Computed values

| crystal | symmetry | system | method | remark | result |
|---|---|---|---|---|---|
| clean copper (100) surface | - | ordered monolayer of the phosphonic acid C6H6F9O3P (R-PO(OH)2 → RPO3H* + ½ H2, R = 1H,1H,2H,2H-perfluorohexyl), 2.63 × 10¹⁴ molecules/cm², 1 per cell | optB88-vdW on rev-vdW-DF2 geometries | not checked against measurements | grafting energy per molecule from the vapour onto the ungrafted surface (favourable when negative) -2.21 eV |
| monolayer MoTe$_2$ with an adsorbed Mo_2 cluster | - | no chemical reaction with the support | HSE06+D3(BJ)//r²SCAN+rVV10 | the same calculation in r2SCAN+rVV10 missed its lab check; the cluster lies on the sheet's other side; rests on an intact structure that is metastable against reacting with the surface | flat-lying to heaped or upright conversion energy -0.85 eV |
| InGaZnO4 | P2/m | Re on Ga's site, Ga and Zn ordered in rows, charge +1, spin 3/2, about C1 symmetry | r²SCAN on HSE06 geometries | - | N↑ − N↓ summed over all Ga atoms 0.05 electrons; N↑ − N↓ summed over all In atoms 0.02 electrons; N↑ − N↓ summed over all O atoms 0.75 electrons; N↑ − N↓ summed over all Re atoms 2.13 electrons; N↑ − N↓ summed over all Zn atoms 0.04 electrons |
| TaC | Fm$\bar{3}$m | fully relaxed (110)[1$\bar{1}$0] shear deformation | DFT (r2SCAN) | past the first instability in r2SCAN | shear component of the Cauchy stress at an imposed shear strain of 10.5% 28.9 GPa; shear component of the Cauchy stress at an imposed shear strain of 14% 34.8 GPa; shear component of the Cauchy stress at an imposed shear strain of 17.5% 38.0 GPa; shear component of the Cauchy stress at an imposed shear strain of 19.8% 38.5 GPa; shear component of the Cauchy stress at an imposed shear strain of 21% 38.4 GPa; shear component of the Cauchy stress at an imposed shear strain of 22.8% 37.6 GPa |
| hydroxylated m-ZrO$_2$($\bar{1}$11) at a bridging OH coverage of 4.5 nm⁻² | - | C atom (bonded to 3 H and C; one of 2 alike) of intact adsorbed iPrOH, at a coverage of 0.75/nm² | PBEsol ΔSCF on r²SCAN+rVV10 geometries | not checked against measurements; a bond of the surface opens | C 1s BE shift relative to C bonded to 3 H and C in isolated gas-phase IPA, 2-atom average -0.86 eV |
| the gas-phase dissociative ionization e⁻ + Zr(NH2)(NMe2)2 → Zr(NH2)(NMe2) + NMe2⁺ (rearranged) + 2 e⁻ | - | - | ωB97M-V//ωB97X-D3(BJ) | not checked against measurements; a ground state's spin is unsure; spin-contaminated | E$_{th}$ (thermochemical, 0 K) 9.69 eV |
| isolated Mg adatom at the A step of stepped Ag(111) (square microfacet) | - | - | transition-state theory on r²SCAN+rVV10 | this method missed its lab check on barriers; only a scale, as the barrier is under 3 kT | k$_{terrace}$ per path for hopping (T = 25 °C) 4e+11 s⁻¹; k$_{terrace}$ per path for hopping (T = 100 °C) 5.5e+11 s⁻¹; k$_{terrace}$ per path for hopping (T = 250 °C) 8.1e+11 s⁻¹; k$_{terrace}$ per path for hopping (T = 400 °C) 1e+12 s⁻¹ |
| β-MoSi$_2$ | - | W$_{i}$ center | DFT (r2SCAN) | the guest may have taken a host atom's site; this charge state isn't settled; may be far off, from a poor partition | Bader charge of the W atom in charge state -2 -0.01 e |
| clean Si(111)-2×2 with adatoms | - | band of the bend of SiH bonded to two Cl and Si (the lower in wavenumber of 2 such; one mode per cell) at the reacting site after the step SiH2Cl2(g) → SiHCl2* + H* (at an adatom and the nearest rest atom (bare Si and bare Si)), 1.5 nm² surface cell | rev-vdW-DF2 | the product may have lower forms | harm. freq. 700 cm⁻¹ |
| Si(001) with an overlayer of SiO$_2$ (model 3) | - | Si atom (bonded to 1 H at 1.48 Å and 3 Si at 2.34 to 2.35 Å; bonded to the added H; 5.0 Å into the Si from the interface) at a Si vacancy with added 4 H (charge 0; 3.4 Å into the Si from the interface) in a stack | PBEsol ΔSCF on HSE06 geometries | atoms' shifts narrowly missed their lab check; one small model of the interface; the frozen core made Si's shifts 12% too large in test molecules | ΔE$_B$(Si 2p) referenced to the mean E$_B$ inside the Si without the defect -0.07 eV; silicon 2p chemical shift excluding final-state screening, referred to the average photoemission line inside the Si without the defect -0.24 eV; total minus initial-state Si 2p binding energy shift, both relative to the interior average of the defect-free Si 0.17 eV |
| monoclinic (P21/c) HfO2 with Mg on 3.12% of the cation sites, compensating vacancies on 1.56% of the O sites and uncompensated vacancies on 1.56% of the O sites | - | stress-free, one quasi-random Hf31MgO62 cell | r²SCAN+rVV10 | - | Bader charge of Mg (average) 1.77 e; Bader charge of Hf (average) 2.68 e; Bader charge of O (average) -1.37 e |
| diamond-cubic Ge | Fd-3m | Pd on Ge's site, net spin 1 μB at charge +1 and 0 μB at charge 0 | DD-r²SCAN | the spin is unsure; such values missed their lab check | E$_{rel}$ (q = +1, from the q = 0 geometry) 0.09 eV; Huang–Rhys factor S for relaxation in charge state +1 from the geometry of charge state 0 13; effective vibrational energy ħΩ of the charge +1 state along the +1/0 configuration coordinate 7 meV; E$_{rel}$ (q = 0, from the q = +1 geometry) 0.10 eV; Huang–Rhys factor S for relaxation in charge state 0 from the geometry of charge state +1 11; effective vibrational energy ħΩ of the charge 0 state along the +1/0 configuration coordinate 9 meV |
| α-Al$_2$O$_3$ | R$\bar{3}$c | Hf$_{Al}$–Si$_{Al}$ pair, charge -2, atom: Hf with 6 O at 1.98 to 2.24 Å, part of the defect | PBEsol ΔSCF on r²SCAN geometries | such values missed their lab check, which had only other elements; the frozen core may make Hf's shifts 10 to 20% too large; less sure, as charge may have moved towards the hole | Hf 4f core-level shift with respect to Hf_Al in the +1 charge state -2.83 eV |
| interstitial H near the interface of nitrided SiO2 on Si0.75Ge0.25(110) strained to Si | - | d = 5.1 Å from interface 2 into a-SiO$_2$, bonding: 1 O (q = +1), 1 Si (q = -1) | HISS | one site in one model; its depth differs with its charge; the same calculation in HSE06 missed its lab check | effective electron correlation energy, U_eff, of the defect in charge state 0 -1.78 eV |
| parallel bilayer of GaSe-type AlSe in AbbA BccB stacking | - | stacking written from the bottom layer up, anion sites capitalized | DFT (LDA) | not checked against measurements | vertical distance between the nearest atomic planes of adjacent layers 3.174 angstrom; electrostatic potential difference (vacuum above minus vacuum below) -1.4 mV; rigid-layer shear (C) mode frequency 15.1 cm⁻¹; layer-breathing phonon frequency with the layers treated as rigid 28.9 cm⁻¹; mean on-site electrostatic potential of the top layer with respect to that of the bottom layer -3.3 mV |
| TiSi$_2$ | Cmcm | Ni$_{i}$ diffusion, a < c < b | DFT (r2SCAN) | not checked against measurements | migration energy in the (010) plane 3.33 eV; upper-bound activation energy for migration in three dimensions 3.71 eV; highest saddle-point energy along the Ni diffusion path relative to bulk Ni 3.25 eV |
| N vacancy complexed with F near the interface of coherently strained Al$_{0.25}$Ga$_{0.75}$N on GaN(0001) | - | 1.0 Å into the Al0.25Ga0.75N from interface 1, the Ga face, (0001), of GaN against Al0.25Ga0.75N | HISS | one site in one model; shallow levels aren't counted | stable charge state at the VBM of GaN 2 e; stable charge state at the CBM of GaN 0.00 e |
| tetragonal BaTiO$_3$ | P4mm | Cd$_{Ti}$ center | hybrid DFT (HSE06) | the perfect host is probably unstable at 0 K | nearest-neighbour Cd–O distance, charge state 0 2.15 angstrom; Δr(Cd) from the lattice site, q = 0 0.08 angstrom; nearest-neighbour Cd–O distance, charge state -2 2.19 angstrom; Δr(Cd) from the lattice site, q = -2 0.09 angstrom |
| amorphous oxide with a metal composition of In:Ga:Zn = 1:1:4 | - | In atom (bonded to 6 O at 2.10 to 2.37 Å), melt-quench model no. 6, without defects | LAK on r²SCAN geometries | such values missed their lab check, which had only other elements; a learned potential made the glass | ¹¹⁵In NMR quadrupolar coupling parameter C_Q 164 MHz |
| Si0.5Ge0.5(100), with OH on each dimer's Si and H on its Ge, on alternate sides of the row | - | etch step (*GeH)(*Si)2Si(OH) + HBr(g) → (*Si)2SiBr(OH) + *GeH2 (HBr breaking the Si-Ge dimer bond), at a site where one Si atom starts bonded to O at 1.66, Si at 2.35, Si at 2.37, Ge at 2.47 Å, 1.22 nm² cell | RPBE//r²SCAN+rVV10 | not checked against measurements; one random arrangement of the alloy | energy of the product relative to the separated reactants -0.31 eV |
| the reaction 4 IrF6(g) + 10 SiH4(g) → Ir4Si5(s) + 5 SiF4(g) + 18 H2(g) + 4 HF(g) | - | - | optB88-vdW//rev-vdW-DF2 | this method missed its lab check, putting depositions too far uphill | ΔE$_{elec}$ of reaction -55.36 eV; ΔG$_{rxn}$ (200 °C, each gas at 1 bar) -62.27 eV; ΔG$_{rxn}$ (300 °C, each gas at 1 bar) -63.65 eV; ΔG$_{rxn}$ (400 °C, each gas at 1 bar) -65.08 eV |
| 4H-SiC | P6$_3$mc | Be$_{Si}$–Sc$_{Si}$ pair, 4H polytype, charge 0, spin 1/2, on the quasi-cubic site of Si and the quasi-cubic site of Si, about C1 symmetry, nucleus: Si with 4 C at 1.85 to 1.90 Å, 4.01 Å from the atom with the most spin, mean of 2 alike | PBEsol on HSE06 geometries | - | Voronoi spin population of the atom 0.007 electrons |
| amorphous GeS2 | - | one Cl2 molecule, at one cell's bottleneck, centred 2.57 Å from the nearest atom of the undisturbed glass, closest contact Cl to S 2.83 Å | PBE0-D3(BJ) on r²SCAN+rVV10 geometries | not checked against measurements; a learned potential made the glass; for the intact gas, which may also react with the glass | bottleneck energy of the easiest permeation path through the glass, relative to the permeant in vacuum 0.52 eV; migration energy E$_m$ (deepest site to the peak of the lowest-barrier path across the glass) 1.13 eV |
| HfZrO4 | Pc | W on Hf's site next to a vacancy of Zr, polar orthorhombic phase, Hf and Zr in alternate (001) planes, charge -1, spin 1/2, about C1 symmetry, nucleus: O with 2 Hf at 2.16 to 2.29 Å, 2 Zr at 2.18 to 2.27 Å and 1 O at 2.22 Å, 2.22 Å from the atom with the most spin | DD-PBE0 on HSE06 geometries | this charge is never the stable one | isotropic ¹⁷O hyperfine constant A$_{iso}$ -48.3 MHz; anisotropic ¹⁷O hyperfine coupling constant b (A∥ = a + 2b) -28.7 MHz; ¹⁷O nuclear quadrupole coupling e²Qq/h -2.42 MHz; Voronoi spin population of the atom 0.169 electrons |
| surface reaction Mo(N(CH$_3$)$_2$)4(a) → Mo(CH$_3$NCH$_2$)(N(CH$_3$)$_2$)3(a) + H(a) on Mo(110) with a preadsorbed CH$_3$ density of 5.7 nm⁻² | - | supercell area of 1.75 nm² | harmonic transition-state theory on r²SCAN+rVV10//rev-vdW-DF2 | the same calculation in rev-vdW-DF2 missed its lab check on clean surfaces' barriers; may be too fast, as any rise to the separated fragments isn't counted | log10 of the forward rate constant in s⁻¹ at 200 °C 10.5; log10 of the forward rate constant in s⁻¹ at 300 °C 10.9; log10 of the forward rate constant in s⁻¹ at 400 °C 11.1 |
| gaseous Hf(SH) | - | name: (sulfanyl)hafnium | CCSD(T)//ωB97X-D3(BJ) | not checked against measurements; the neutral has a lower form; this method's vertical and adiabatic electronic energies are in an impossible order, so at least one is poor | adiabatic electron affinity (rearranged anion) 2.94 eV |
| a Ga dangling bond (backed by three N) with Ge in place of the Ga near the interface of SiO2 on the polar faces of GaN | - | 0.6 Å into the GaN from interface 1, the Ga face, (0001), of GaN against SiO2 | HISS | one site in one model; the defect moves or rebonds away from this site; the same calculation in HSE06 missed its lab check | E(+2/+1) − E$_V$, with E$_V$ of GaN 1.59 eV |
| initially bare Cu2O(111), after adsorbing 4.8 HCl per nm² | - | 1.24 nm² cell | r²SCAN+rVV10 | a rebuilt layer, which a real surface needn't reach | highest occupied energy level in the top half of the slab with respect to vacuum -6.00 eV; LUMO level of the upper half of the slab relative to vacuum -4.90 eV |
| hydroxylated bixbyite Y2O3(111), with 3.1 bridging OH per nm² | - | etch step *Y + *OH + HF(g) + H2O(g) → *Y-F + H2O(g) + H2O(g) (HF turning OH into H2O, with H2O as the proton's relay), 1.94 nm² cell | transition-state theory on rev-vdW-DF2//r²SCAN+rVV10 | not checked against measurements; a lower path may exist; the products lie above the transition state | base-10 logarithm of the forward rate constant in s⁻¹ at 25 °C, with the adsorbed state as the initial state 5.6; base-10 logarithm of the forward rate constant in s⁻¹ at 250 °C, with the adsorbed state as the initial state 8.6; base-10 logarithm of the forward rate constant in s⁻¹ at 600 °C, with the adsorbed state as the initial state 10.2 |
| PtAl2 | Fm-3m | dissolved Zn, rich limits set by the pure elements or spontaneous vacancies, ignoring other compounds | DFT (r2SCAN) | this method missed its lab check | Q (V_Al mechanism, equilibrium, Pt-rich, from the most stable site) 2.01 eV; equilibrium activation energy for diffusion by the Al vacancy mechanism, relative to its most stable site (Al-rich limit) 4.61 eV |
| near-interface oxygen vacancy at SiO$_2$/4H-SiC(1$\bar{1}$00) | - | interface 1, depth 5.5 Å into a-SiO$_2$, 2 silicon neighbors | hybrid DFT (HSE06) | one site in one model; this method missed its lab check | effective electron correlation energy, U_eff, of the defect in charge state +1 -0.60 eV |
| Ce:MgZnO$_2$ (Pmc2₁) at [Ce] = 6.6×10²⁰ cm⁻³, i.e. 3.12% of the Mg sites | - | long-range-ordered alloy, regularly spaced neutral dopants, constrained to the pristine r2SCAN cell, no SO coupling | DFT (r2SCAN) | not checked against measurements | total magnetization per dopant atom 1.01 μ_B; local magnetic moment of Ce 0.89 μ_B; magnetic moment μ$_{NN}$ on the neighbors of Ce -0.03 μ_B |